Simulation summary

When Rb2MnTaS4 (space group P4222) is calculated with r²SCAN+rVV10, the density is 4.10 g/cm³, the energy above competing phases is 134 meV/atom and the cohesive energy is 4.49 eV/atom. When FeCoPt2 (space group Imm2) is calculated with r²SCAN+rVV10, the density is 15.54 g/cm³, the energy above competing phases is 37 meV/atom, the cohesive energy is 5.79 eV/atom and the states at Fermi level is 0.52 per eV per atom. We ran DFT-r2SCAN on ordered LiSr0.5Ca0.5P (space group P-3m1) and found that its density is 2.73 g/cm³, its energy above competing phases is 10 meV/atom and its cohesive energy is 3.47 eV/atom. We ran DFT-PBEsol on Ba2ClF3 (space group P4/nmm) and found that its density is 4.86 g/cm³. When Y2GeCl2 (space group R-3m) is calculated with r²SCAN+rVV10, the density is 4.06 g/cm³ and the cohesive energy is 5.03 eV/atom. When Li5VO4F (space group Cm) is calculated with DFT-r2SCAN, the density is 2.82 g/cm³, the energy above competing phases is 65 meV/atom and the cohesive energy is 4.70 eV/atom. When TlAlAs2O6 (space group P312) is calculated with r²SCAN+rVV10, the density is 5.57 g/cm³, the energy above competing phases is 15 meV/atom and the cohesive energy is 4.74 eV/atom. When Y2Hf2O7 (space group Ama2) is calculated with DFT-r2SCAN, the density is 7.59 g/cm³, the energy above competing phases is 34 meV/atom and the cohesive energy is 7.55 eV/atom.